At the r2SCAN on r2SCAN+rVV10 geometries level, an F atom (bonded to Xe, and to Hf of the surface) of intact adsorbed XeF2 on clean m-HfO2(-111) (adsorption density 0.76 nm⁻²) (remark: at best metastable, as a reacted form is lower; less sure, as electrons probably drifted into a level that the hole pulls down) shows a Q_Bader of F (final state, incl. core-hole charge) of -0.02 e and a core-hole-induced increase in the adsorbate's Bader electron count (overestimates CT) of 0.34.